DFT results

HSE06 predicts that a B–In defect pair (B_{Ga}–In_{Ga}) in GaN (charge +1, spin 1/2, about C1 symmetry, nucleus: N with 4 Ga at 1.95 Å, 2.98 Å from the atom with the most spin) has a ¹⁴N isotropic hyperfine coupling constant of 4.28 MHz, a ¹⁴N dipolar HFCC A_dip (A∥ = A_iso + 2A_dip) of 2.50 MHz, a quadrupolar coupling constant CQ for nitrogen-14 of 0.21 MHz, an asymmetry parameter of the electric-field-gradient (EFG) tensor of 0.44, a Voronoi atomic spin population ρ of 0.043 electrons and a spin-up minus spin-down s occupation in the atom's PAW sphere of 0.002 electrons.
ωB97M-V/SMD//B3LYP-D4 gives the aqueous cleavage of the Si-N bond of SiF3-NHSi(OH)3 (a cluster model of silicon nitride) by H3PO4 (3 further explicit waters, etchant at 1 mol/L, associative path) (remark: this method missed its lab check) an electronic energy ΔE of transition state 4 (H transfer) with respect to the free reactants of -101.4 kJ mol⁻¹, an electronic energy change from the separate reactants to the fourth intermediate (adduct) of -103.6 kJ mol⁻¹, a TS5 electronic energy for the Si–N scission step referenced to the reactants at infinite separation of -70.7 kJ mol⁻¹ and an electronic energy of the post-reactive complex measured from the reactants at infinite separation of -121.8 kJ mol⁻¹.